rev-vdW-DF2 predicts that an ordered monolayer of the sulfonic acid C8H18O3S (R-SO3H → RSO3* + ½ H2, R = octyl) on bare Ir(111) (5.24 molecules per nm², 1 per cell) (remark: not checked against measurements; a thicker slab probably binds a little more strongly) has a monolayer formation energy per molecule from the uncoated substrate and the vapor (negative values favorable) of -1.38 eV and an energy change per unit area on reaction of the gas with the uncoated surface (negative if energy is released) of -7.2 eV/nm². optB88-vdW on rev-vdW-DF2 geometries gives an ordered monolayer of the carboxylic acid C11H5F17O2 (R-COOH → RCOO* + H*, R = 1H,1H,2H,2H-perfluorodecyl, H* on a surface anion) on bare rutile GeO2(110) (2.8 molecules per nm², 1 per cell) (remark: not checked against measurements; sensitive to the slab's thickness) a monolayer formation energy per molecule from the uncoated substrate and the vapor (negative values favorable) of -3.35 eV. optB88-vdW on rev-vdW-DF2 geometries gives an ordered monolayer of the alcohol C8H18O (R-OH → RO* + ½ H2, R = octyl) on pristine RuAl(110) (5.32 molecules per nm², 2 per cell) (remark: not checked against measurements; r2SCAN+rVV10's magnetism here may be an artefact) a monolayer formation energy per molecule from the uncoated substrate and the vapor (negative values favorable) of -1.95 eV. r2SCAN+rVV10 on rev-vdW-DF2 geometries gives an ordered monolayer of the alkyne C20H38 (R-C≡CH → RCC* + ½ H2, R = octadecyl) on bare Co(0001) (5.44 molecules per nm², 2 per cell) (remark: not checked against measurements) a monolayer formation energy per molecule from the uncoated substrate and the vapor (negative values favorable) of -3.24 eV and a surface work function prior to functionalisation of 5.12 eV. BEEF-vdW on rev-vdW-DF2 geometries gives an ordered monolayer of the phosphonic acid C11H25O3P (R-PO(OH)2 → RPO3H* + ½ H2, R = undecyl) on pristine NiAl(110) (3.46 molecules per nm², 2 per cell) (remark: not checked against measurements) a monolayer formation energy per molecule from the uncoated substrate and the vapor (negative values favorable) of -2.77 eV and a surface work function prior to functionalisation of 4.91 eV. r2SCAN+rVV10 on rev-vdW-DF2 geometries predicts that an ordered monolayer of the thiol C6H6S (R-SH → RS* + H*, R = phenyl, H* on a surface anion) on bare monoclinic ZrO2(001) (3.73 molecules per nm², 1 per cell) (remark: not checked against measurements; the surface may rebuild to a lower form) has a monolayer formation energy per molecule from the uncoated substrate and the vapor (negative values favorable) of -1.84 eV. r2SCAN+rVV10 on rev-vdW-DF2 geometries predicts that an ordered monolayer of the thiol C8H18S (R-SH → RS* + ½ H2, R = octyl) on bare WC(0001), ending in W (5.47 molecules per nm², 2 per cell) (remark: not checked against measurements) has a monolayer formation energy per molecule from the uncoated substrate and the vapor (negative values favorable) of -2.84 eV and a surface work function prior to functionalisation of 5.15 eV. BEEF-vdW on rev-vdW-DF2 geometries gives an ordered monolayer of the amine C18H39N (R-NH2 → RNH2*, R = octadecyl) on unmodified palladium (111) (3.81 molecules per nm², 1 per cell) (remark: not checked against measurements; r2SCAN+rVV10's magnetism here may be an artefact) a monolayer formation energy per molecule from the uncoated substrate and the vapor (negative values favorable) of -1.75 eV and a surface work function prior to functionalisation of 5.48 eV. r2SCAN+rVV10 on rev-vdW-DF2 geometries gives an ordered monolayer of the amine C6H7N (R-NH2 → RNH2*, R = phenyl) on pristine AlN(10-10) (2.59 molecules per nm², 2 per cell) (remark: not checked against measurements; protons moved, so the layer isn't quite the equation's product) a monolayer formation energy per molecule from the uncoated substrate and the vapor (negative values favorable) of -3.37 eV. rev-vdW-DF2 predicts that an ordered monolayer of the phosphonic acid C8H19O3P (R-PO(OH)2 → RPO3H* + ½ H2, R = octyl) on bare Cu(110) (3.72 molecules per nm², 1 per cell) (remark: not checked against measurements; a thicker slab binds a little more weakly) has a monolayer formation energy per molecule from the uncoated substrate and the vapor (negative values favorable) of -2.52 eV and an energy change per unit area on reaction of the gas with the uncoated surface (negative if energy is released) of -9.4 eV/nm². rev-vdW-DF2 predicts that an ordered monolayer of the silanetriol C10H7F17O3Si (O-H* + R-Si(OH)3 → O-Si(OH)2R* + H2O, R = 1H,1H,2H,2H-perfluorodecyl) on Si(111), with one OH on each top Si atom (2.61 molecules per nm², 1 per cell) (remark: not checked against measurements; the silanes aren't cross-linked) has a monolayer formation energy per molecule from the uncoated substrate and the vapor (negative values favorable) of -1.65 eV and an energy change per unit area on reaction of the gas with the uncoated surface (negative if energy is released) of -4.3 eV/nm². rev-vdW-DF2 predicts that an ordered monolayer of the amine C18H39N (R-NH2 → RNH2*, R = octadecyl) on unmodified silver (111) (4.63 molecules per nm², 1 per cell) (remark: not checked against measurements) has a monolayer formation energy per molecule from the uncoated substrate and the vapor (negative values favorable) of -1.88 eV, an energy change per unit area on reaction of the gas with the uncoated surface (negative if energy is released) of -8.7 eV/nm² and a surface work function prior to functionalisation of 4.77 eV.